compound & space group & case & method & remark & result \\
\hline
non-crystalline In–Ga–Zn oxide with [In]:[Ga]:[Zn] = 1:1:2 & - & O atom (bonded to 1 Ga and 2 Zn; 3.43 Å from the defect) at an O vacancy holding one H (charge -1; as H on metal; the missing O was bonded to 2 In and 2 Zn; nearest metals In at 1.7 Å, Zn at 1.9 Å, Zn at 2.0 Å, Zn at 2.6 Å and Zn at 3.3 Å) & r²SCAN & such values missed their lab check; a learned potential made the glass; it may ionize in a larger cell; metals trap two of the electrons, and in HSE06 such forms are almost never as stable as charge +1; includes a lasting rearrangement of the glass & ¹⁷O quadrupole coupling constant (C_Q) 4.17 MHz; η (EFG) 0.57 \\
reaction Ni(Me-amd)2(g) + 2/3 Si3H8(g) → NiSi2(s) + 2 HMe-amd(g) + 5/3 H2(g) & - & HMe-amd: N,N'-dimethylacetamidine, Me-amd: N,N'-dimethylacetamidinate & rev-vdW-DF2 & this method missed its lab check, putting depositions too far uphill & ZPE-uncorrected reaction energy (electronic energies only) -2.89 eV; Gibbs free energy of reaction at 200 °C and 1 bar partial pressure of each gas -3.78 eV; Gibbs free energy of reaction at 300 °C and 1 bar partial pressure of each gas -3.99 eV; Gibbs free energy of reaction at 400 °C and 1 bar partial pressure of each gas -4.19 eV \\
m-zirconium oxide & - & $\mathrm{H_{O}}$, O_3c site, defect charge +1, scattering by carriers omitted, directional average & r2SCAN + T-matrix and Boltzmann transport & this method missed its lab check on dopants that give free carriers; the defect's scattering is probably a little low; the host's anharmonic force constants fit less well than usual & concentration of defects at which the phonon thermal conductivity at 300 K falls by 10% 1.8e+20 per cm³ \\
4H-carborundum & P6$_3$mc & $\mathrm{Y_{C}}$, 4H polytype, C k site, charge state +2, 1 unpaired electron, Y relaxed off-site, free-carrier scattering neglected, defect concentration 1×10²⁰ cm⁻³ & HSE06 (partly with r2SCAN force constants) + T-matrix and Boltzmann transport & the same calculation in r2SCAN missed its lab check on dopants that give free carriers; leaves out scattering by the defect's spin or reorientation; from a small supercell, whose images affect the defect strongly & average phonon-defect scattering rate at 2 THz due to the mass difference only 0.65 ns⁻¹; average phonon-defect scattering rate at 3 THz due to the mass difference only 4.4 ns⁻¹; average phonon-defect scattering rate at 4 THz due to the mass difference only 24 ns⁻¹; average phonon-defect scattering rate at 6 THz due to the mass difference only 330 ns⁻¹; average phonon-defect scattering rate at 8 THz due to the mass difference only 98 ns⁻¹; average phonon-defect scattering rate at 12 THz due to the mass difference only 69 ns⁻¹ \\